DFT results

Within PET-OMAD-S (machine-learned potential), HfZr5C3N3 (Cm) is found to have a G_Hill of 152.0 GPa, a Hill Young's modulus EH of 374.1 GPa, a Voigt-Reuss-Hill Poisson ratio ν_VRH of 0.231, a vL (polycrystal) of 7.324 km/s, a transverse wave speed cT in a polycrystalline solid of 4.332 km/s and a θD from the mean sound velocity of 621.0 K.